According to transition-state theory on HSE06-D3(BJ)//r2SCAN+rVV10, the reaction C5H7O2* + H2 → Hacac + H* at a full inhibitor layer of acetylacetone (enol) (bound by Hacac + OH* → C5H7O2* + H2O; 3.6 per nm²) on amorphous Al2O3 with 7.2 OH/nm² (1.11 nm² periodic slab, gas held at 10 Pa) (remark: r2SCAN+rVV10 missed its lab check on layers' densities and losses; one patch of a glass that a learned potential made; the loss may only thin the layer; the slab has a lower form) has a log₁₀ of the net reaction rate per surface site (s⁻¹) at 150 °C, side reactions ignored of -17.8, a log₁₀ of the net reaction rate per surface site (s⁻¹) at 250 °C, side reactions ignored of -13.9, a log₁₀ of the net reaction rate per surface site (s⁻¹) at 350 °C, side reactions ignored of -11.2 and a log₁₀ of the net reaction rate per surface site (s⁻¹) at 450 °C, side reactions ignored of -9.3.
According to transition-state theory on rev-vdW-DF2//r2SCAN+rVV10, the reaction O-[C6H11]* + HfCl4 → O-HfCl3* + [C6H11]Cl at a full inhibitor layer of 3-hexyne (bound by hexyne + H* → C6H11*; 2.5 per nm²), less one molecule per cell, on amorphous HfO2 with 6.7 OH/nm² (1.19 nm² periodic slab, gas held at 10 Pa) (remark: not checked against measurements; one patch of a glass that a learned potential made; with estimated vibrations) has a log₁₀ of the net reaction rate per surface site (s⁻¹) at 150 °C, side reactions ignored of -7.1, a log₁₀ of the net reaction rate per surface site (s⁻¹) at 250 °C, side reactions ignored of -3.4 and a log₁₀ of the net reaction rate per surface site (s⁻¹) at 350 °C, side reactions ignored of -2.6.
According to transition-state theory on r2SCAN+rVV10, the reaction Hf(MeCp)2Me(OMe) → Hf(MeCp)2(OMe)* + Me* (Hf(MeCp)2Me(OMe) = methoxo(methyl)bis(methylcyclopentadienyl)hafnium) at a full inhibitor layer of butylphosphonic acid (bound by BuPO3H2 → PC4H10O3* + ½ H2; 5.7 per nm²), less one molecule per cell, on bare Ru(0001) (1.57 nm² cell, gas at 10 Pa) (remark: not checked against measurements; a surface atom is drawn up, over an unknown barrier; from a constrained structure, not a true saddle; the final products' energy is unknown; the reference layer relaxed to a lower form; with estimated vibrations) has a log₁₀ of the net reaction rate per surface site (s⁻¹) at 150 °C, side reactions ignored of -85.9, a log₁₀ of the net reaction rate per surface site (s⁻¹) at 250 °C, side reactions ignored of -70.3 and a log₁₀ of the net reaction rate per surface site (s⁻¹) at 350 °C, side reactions ignored of -59.8.
According to transition-state theory on optB88-vdW//r2SCAN+rVV10, the reaction [C2H3O2]* + AlMe3 → Me* + [C2H3O2]AlMe2* (AlMe3 = trimethylaluminium) at a full inhibitor layer of acetic acid (bound by AcOH → C2H3O2* + ½ H2; 6.7 per nm²) on bare Cu(111) (1.48 nm² cell, gas at 10 Pa) (remark: not checked against measurements; from a constrained structure, not a true saddle; the product can fall back, so it assumes a further step that takes 1 s; the top may be a constrained point on the way into the layer; with estimated vibrations) has a log₁₀ of the net reaction rate per surface site (s⁻¹) at 150 °C, side reactions ignored of -0.2, a log₁₀ of the net reaction rate per surface site (s⁻¹) at 250 °C, side reactions ignored of -0.2 and a log₁₀ of the net reaction rate per surface site (s⁻¹) at 350 °C, side reactions ignored of -0.8.
At the transition-state theory on optB88-vdW//r2SCAN+rVV10 level, the reaction Mo(CO)6 → MoC6O6(NH2)* (in which the surface's Si-N bond parts, with what it took from the surface in brackets) at a full inhibitor layer of butanoic acid (bound by nPrCOOH + NH2* → C4H7O2* + NH3; 4.3 per nm²), less one molecule per cell, on amorphous Si3N4 film surface with NH2 and NH site densities of 4.3 and 4.3 nm⁻², respectively (1.16 nm² periodic slab, gas held at 10 Pa) (remark: not checked against measurements; its edge-sharing tetrahedra may be unusually reactive; one patch of a glass that a learned potential made; the slab has a lower form; with estimated vibrations) shows a log₁₀ of the net reaction rate per surface site (s⁻¹) at 150 °C, side reactions ignored of -13.6, a log₁₀ of the net reaction rate per surface site (s⁻¹) at 250 °C, side reactions ignored of -11.1 and a log₁₀ of the net reaction rate per surface site (s⁻¹) at 350 °C, side reactions ignored of -10.2.
At the transition-state theory on rev-vdW-DF2//r2SCAN+rVV10 level, the reaction [C2H3O2]* + Ru(dmpd)2 → dmpd* + [C2H3O2]Ru(dmpd) (Ru(dmpd)2 = bis(2,4-dimethylpentadienyl)ruthenium) at a full inhibitor layer of acetic acid (bound by AcOH + OH* → C2H3O2* + H2O; 3.4 per nm²) on amorphous SiO2 with 4.1 OH/nm² (1.45 nm² periodic slab, gas held at 10 Pa) (remark: not checked against measurements; a higher saddle may lie on the way; from a constrained structure, not a true saddle; one patch of a glass that a learned potential made; the by-product is still bonded; the slab has a lower form; with estimated vibrations) shows a log₁₀ of the net reaction rate per surface site (s⁻¹) at 150 °C, side reactions ignored of -38.0, a log₁₀ of the net reaction rate per surface site (s⁻¹) at 250 °C, side reactions ignored of -31.1 and a log₁₀ of the net reaction rate per surface site (s⁻¹) at 350 °C, side reactions ignored of -26.3.
According to transition-state theory on r2SCAN+rVV10, the reaction RuCp2 → C10H9Ru* + H* (by C-H scission, on the surface's metal atoms; RuCp2 = bis(cyclopentadienyl)ruthenium) at a full inhibitor layer of aniline (bound by aniline → C6H6N* + ½ H2; 4.5 per nm²) on bare TiN(100) (1.78 nm² cell, gas at 10 Pa) (remark: not checked against measurements; from a constrained structure, not a true saddle; its electronic state is in doubt; the final products' energy is unknown; with estimated vibrations) has a log₁₀ of the net reaction rate per surface site (s⁻¹) at 150 °C, side reactions ignored of -37.8, a log₁₀ of the net reaction rate per surface site (s⁻¹) at 250 °C, side reactions ignored of -30.6 and a log₁₀ of the net reaction rate per surface site (s⁻¹) at 350 °C, side reactions ignored of -25.6.
At the transition-state theory on optB88-vdW//r2SCAN+rVV10 level, the reaction Hf(MeCp)2Me(OMe) → C14H19HfO* + H* (by C-H scission; Hf(MeCp)2Me(OMe) = methoxo(methyl)bis(methylcyclopentadienyl)hafnium) at a full inhibitor layer of aniline (bound by aniline → C6H6N* + ½ H2; 2.0 per nm²) on bare W(110) slab (1.48 nm² periodic slab, gas held at 10 Pa) (remark: not checked against measurements; assumes that the H is carried off; with estimated vibrations) shows a log₁₀ of the net reaction rate per surface site (s⁻¹) at 150 °C, side reactions ignored of 1.7, a log₁₀ of the net reaction rate per surface site (s⁻¹) at 250 °C, side reactions ignored of 0.5 and a log₁₀ of the net reaction rate per surface site (s⁻¹) at 350 °C, side reactions ignored of -0.2.
According to transition-state theory on r2SCAN+rVV10, the reaction Mo(C6H6)2 → C12H11Mo* + H* (by C-H scission) at a full inhibitor layer of (dimethylamino)trimethylsilane (bound by SiMe3(NMe2) → SiC5H14N* + ½ H2; 2.0 per nm²) on bare Mo(110) (1.54 nm² cell, gas at 10 Pa) (remark: not checked against measurements; a structure isn't fully relaxed; an unconfirmed saddle; assumes that the H is carried off; the inhibitors move aside, over an unknown barrier; with estimated vibrations) has a log₁₀ of the net reaction rate per surface site (s⁻¹) at 150 °C, side reactions ignored of -2.3, a log₁₀ of the net reaction rate per surface site (s⁻¹) at 250 °C, side reactions ignored of -2.1 and a log₁₀ of the net reaction rate per surface site (s⁻¹) at 350 °C, side reactions ignored of -1.8.
According to transition-state theory on optB88-vdW//r2SCAN+rVV10, the reaction [C6H6N]* + HfCl4 → Cl* + [C6H6N]HfCl3 at a full inhibitor layer of aniline (bound by aniline + OH* → C6H6N* + H2O; 2.7 per nm²), less one molecule per cell, on amorphous TiO2 with 4.1 OH per nm² (1.46 nm² cell, gas at 10 Pa) (remark: not checked against measurements; in the adsorbed product the ligand only bridges to the surface; no saddle was found; one patch of a glass that a learned potential made; the product can fall back, so it assumes a further step that takes 1 s; the products lie above the transition state; with estimated vibrations) has a log₁₀ of the net reaction rate per surface site (s⁻¹) at 150 °C, side reactions ignored of -12.5, a log₁₀ of the net reaction rate per surface site (s⁻¹) at 250 °C, side reactions ignored of -8.4 and a log₁₀ of the net reaction rate per surface site (s⁻¹) at 350 °C, side reactions ignored of -3.9.
According to transition-state theory on r2SCAN+rVV10, the reaction Cl* + MoO2Cl2 → MoO2Cl3* (bound by one of its O in the place of that Cl) on Cl-capped silicon (100)-(2×1) surface, one Cl on each atom of the dimers (1.18 nm² periodic slab, gas held at 10 Pa) (remark: this method missed its lab check on sticking probabilities; the product can fall back, so it assumes a further step that takes 1 s; with estimated vibrations) has a log₁₀ of the net reaction rate per surface site (s⁻¹) at 150 °C, side reactions ignored of -10.2, a log₁₀ of the net reaction rate per surface site (s⁻¹) at 250 °C, side reactions ignored of -11.0, a log₁₀ of the net reaction rate per surface site (s⁻¹) at 350 °C, side reactions ignored of -11.4 and a log₁₀ of the net reaction rate per surface site (s⁻¹) at 450 °C, side reactions ignored of -11.8.
According to transition-state theory on ωB97M-V//r2SCAN+rVV10, the reaction aniline → NHPh* + H* (by N-H scission, opening one of the surface's Si-Ge bonds) on Si0.5Ge0.5(100), with OH on each dimer's Si and H on its Ge, on alternate sides of the row (1.22 nm² periodic slab, gas held at 10 Pa) (remark: r2SCAN+rVV10 missed its lab check on sticking probabilities; a higher saddle may lie on the way; one random arrangement of the alloy; the product can fall back, so it assumes a further step that takes 1 s) has a log₁₀ of the net reaction rate per surface site (s⁻¹) at 150 °C, side reactions ignored of -3.7, a log₁₀ of the net reaction rate per surface site (s⁻¹) at 250 °C, side reactions ignored of -3.8, a log₁₀ of the net reaction rate per surface site (s⁻¹) at 350 °C, side reactions ignored of -5.2 and a log₁₀ of the net reaction rate per surface site (s⁻¹) at 450 °C, side reactions ignored of -6.4.
At the transition-state theory on HSE06-D3(BJ)//r2SCAN+rVV10 level, the reaction HfCl4 → HfCl3* + Cl* at a full inhibitor layer of butylphosphonic acid (bound by BuPO3H2 + OH* → PC4H10O3* + H2O; 5.6 per nm²) on Cu2O(100) with 5.6 bridging OH per nm² (a model of copper's native oxide) (1.43 nm² cell, gas at 10 Pa) (remark: not checked against measurements; a surface atom is drawn up, over an unknown barrier; from a constrained structure, not a true saddle; the final products' energy is unknown; with estimated vibrations) shows a log₁₀ of the net reaction rate per surface site (s⁻¹) at 150 °C, side reactions ignored of -67.0, a log₁₀ of the net reaction rate per surface site (s⁻¹) at 250 °C, side reactions ignored of -54.2 and a log₁₀ of the net reaction rate per surface site (s⁻¹) at 350 °C, side reactions ignored of -45.5.
At the transition-state theory on optB88-vdW//r2SCAN+rVV10 level, the reaction C4H9O2* + H2O → C4H10O2 + OH* at a full inhibitor layer of butanal (bound by butanal + H* → C4H9O*; 3.0 per nm²) on hydroxylated ZrO2(-111) in the monoclinic phase, with 4.5 bridging OH/nm² (1.33 nm² periodic slab, gas held at 10 Pa) (remark: r2SCAN+rVV10 missed its lab check on layers' densities and losses; a higher saddle may lie on the way) shows a log₁₀ of the net reaction rate per surface site (s⁻¹) at 150 °C, side reactions ignored of -12.0, a log₁₀ of the net reaction rate per surface site (s⁻¹) at 250 °C, side reactions ignored of -7.2, a log₁₀ of the net reaction rate per surface site (s⁻¹) at 350 °C, side reactions ignored of -4.9 and a log₁₀ of the net reaction rate per surface site (s⁻¹) at 450 °C, side reactions ignored of -3.3.
At the transition-state theory on optB88-vdW//r2SCAN+rVV10 level, the reaction O-H* + RuCpEt(CO)2 → O-Ru(C5H5)(CO)2* + C2H6 (RuCpEt(CO)2 = dicarbonyl(cyclopentadienyl)(ethyl)ruthenium) on amorphous Ta2O5 with 4.7 OH per nm² (1.27 nm² cell, gas at 10 Pa) (remark: r2SCAN+rVV10 missed its lab check on sticking probabilities; one patch of a glass that a learned potential made; the slab has a lower form) shows a log₁₀ of the net reaction rate per surface site (s⁻¹) at 150 °C, side reactions ignored of 0.6, a log₁₀ of the net reaction rate per surface site (s⁻¹) at 250 °C, side reactions ignored of 0.4, a log₁₀ of the net reaction rate per surface site (s⁻¹) at 350 °C, side reactions ignored of 0.1 and a log₁₀ of the net reaction rate per surface site (s⁻¹) at 450 °C, side reactions ignored of -0.2.
According to transition-state theory on r2SCAN+rVV10, the reaction Ru(EtCp)2 → C14H17Ru* + H* (by C-H scission; Ru(EtCp)2 = bis(ethylcyclopentadienyl)ruthenium) at a full inhibitor layer of aniline (bound by aniline → C6H6N* + ½ H2; 3.4 per nm²), less one molecule per cell, on bare WC(0001), ending in W (0.88 nm² cell, gas at 10 Pa) (remark: not checked against measurements; assumes that the H is carried off; crowded by its periodic images; with estimated vibrations) has a log₁₀ of the net reaction rate per surface site (s⁻¹) at 150 °C, side reactions ignored of 4.2, a log₁₀ of the net reaction rate per surface site (s⁻¹) at 250 °C, side reactions ignored of 4.1 and a log₁₀ of the net reaction rate per surface site (s⁻¹) at 350 °C, side reactions ignored of 4.1.